{"compound": "Ba2PtSn", "space_group": "No. 11", "method": "r²SCAN", "Pt–Sn nearest-neighbor distance [Å]": 2.71, "Ba–Pt nearest-neighbor distance [Å]": 3.14}
{"compound": "CuScSi2", "space_group": "No. 63", "method": "r²SCAN", "Cu–Si nearest-neighbor distance [Å]": 2.23, "Sc–Si nearest-neighbor distance [Å]": 2.88}
{"compound": "AlNaO8Se2", "space_group": "No. 12", "method": "r²SCAN", "Se–O nearest-neighbor distance [Å]": 1.60, "Al–O nearest-neighbor distance [Å]": 1.85, "Na–O nearest-neighbor distance [Å]": 2.43}
{"compound": "TiAu6Al2", "space_group": "Fmmm", "method": "r²SCAN", "smallest gold–gold separation d_min [Å]": 2.73, "Au–Al nearest-neighbor distance [Å]": 2.74, "Ti–Au nearest-neighbor distance [Å]": 2.77}
{"compound": "HoI6InTl2", "space_group": "No. 146", "method": "r²SCAN+rVV10", "Ho–I nearest-neighbor distance [Å]": 3.00, "In–I nearest-neighbor distance [Å]": 3.34, "Tl–I nearest-neighbor distance [Å]": 3.46}
{"compound": "Cs2Ac2IrO7", "space_group": "R-3c", "method": "r²SCAN", "Ir–O nearest-neighbor distance [Å]": 1.94, "Ac–O nearest-neighbor distance [Å]": 2.43, "Cs–O nearest-neighbor distance [Å]": 2.95}
{"compound": "SrCu2Ag3", "space_group": "P6/mmm", "method": "r²SCAN", "Cu–Ag nearest-neighbor distance [Å]": 2.66, "Sr–Cu nearest-neighbor distance [Å]": 3.26}
{"compound": "MnC10O2N8H8", "space_group": "No. 2", "method": "r²SCAN+rVV10", "C–H nearest-neighbor distance [Å]": 1.08, "C–N nearest-neighbor distance [Å]": 1.17, "O–N nearest-neighbor distance [Å]": 1.30, "Mn–O nearest-neighbor distance [Å]": 2.15}
{"compound": "Ag2Te3", "space_group": "No. 43", "method": "r²SCAN+rVV10", "Ag–Te nearest-neighbor distance [Å]": 2.81}
{"compound": "tetragonal IrTi", "method": "r²SCAN", "Ti–Ir nearest-neighbor distance [Å]": 2.70}
{"compound": "monoclinic O6SbScSr2", "method": "r²SCAN", "Sb–O nearest-neighbor distance [Å]": 1.98, "Sc–O nearest-neighbor distance [Å]": 2.09, "Sr–O nearest-neighbor distance [Å]": 2.55}
{"compound": "Rh3Ru", "space_group": "No. 123", "method": "r²SCAN", "Ru–Rh nearest-neighbor distance [Å]": 2.66, "smallest rhodium–rhodium separation d_min [Å]": 2.68}